Simulation summary

## Ba₂Pt₆ZnGe (space group C2/m)
DFT (r2SCAN) results
interband part of Im ε(ω) at a photon energy of 3 eV: 14
interband part of Im ε(ω) at a photon energy of 5 eV: 5.0

## La₂Ag₃Zn₄Al (space group P-4m2)
DFT (r2SCAN) results
interband part of Im ε(ω) at a photon energy of 3 eV: 6.9
interband part of Im ε(ω) at a photon energy of 5 eV: 6.3

## La₂PtSi (space group P2₁/m)
DFT (r2SCAN) results
interband part of Im ε(ω) at a photon energy of 0.5 eV: 48
interband part of Im ε(ω) at a photon energy of 0.75 eV: 38
interband part of Im ε(ω) at a photon energy of 1 eV: 29
interband part of Im ε(ω) at a photon energy of 1.25 eV: 21
interband part of Im ε(ω) at a photon energy of 1.5 eV: 20
interband part of Im ε(ω) at a photon energy of 2 eV: 15

## RuRh₄Ga₅ (space group P4/mmm)
DFT (r2SCAN) results
interband part of Im ε(ω) at a photon energy of 0.5 eV: 35
interband part of Im ε(ω) at a photon energy of 0.75 eV: 23
interband part of Im ε(ω) at a photon energy of 1 eV: 21
interband part of Im ε(ω) at a photon energy of 1.25 eV: 21
interband part of Im ε(ω) at a photon energy of 1.5 eV: 18
interband part of Im ε(ω) at a photon energy of 2 eV: 16

## Ba₃Mg₇Ge₄ (space group C2/m)
DFT (r2SCAN) results
interband part of Im ε(ω) at a photon energy of 0.5 eV: 22
interband part of Im ε(ω) at a photon energy of 0.75 eV: 21
interband part of Im ε(ω) at a photon energy of 1 eV: 21
interband part of Im ε(ω) at a photon energy of 1.25 eV: 23
interband part of Im ε(ω) at a photon energy of 1.5 eV: 21
interband part of Im ε(ω) at a photon energy of 2 eV: 19

## Zn₃GaAl₃ (space group P6₃/m)
DFT (r2SCAN) results
interband part of Im ε(ω) at a photon energy of 0.5 eV: 287
interband part of Im ε(ω) at a photon energy of 0.75 eV: 129
interband part of Im ε(ω) at a photon energy of 1 eV: 68
interband part of Im ε(ω) at a photon energy of 1.25 eV: 40
interband part of Im ε(ω) at a photon energy of 1.5 eV: 26
interband part of Im ε(ω) at a photon energy of 2 eV: 12

## La₂Pd₇Al₁₂ (space group P-6)
DFT (r2SCAN) results
interband part of Im ε(ω) at a photon energy of 3 eV: 16
interband part of Im ε(ω) at a photon energy of 5 eV: 7.3

## Zn₇Ga₆ (space group R-3m)
DFT (r2SCAN) results
interband part of Im ε(ω) at a photon energy of 0.5 eV: 212
interband part of Im ε(ω) at a photon energy of 0.75 eV: 160
interband part of Im ε(ω) at a photon energy of 1 eV: 115
interband part of Im ε(ω) at a photon energy of 1.25 eV: 85
interband part of Im ε(ω) at a photon energy of 1.5 eV: 49
interband part of Im ε(ω) at a photon energy of 2 eV: 21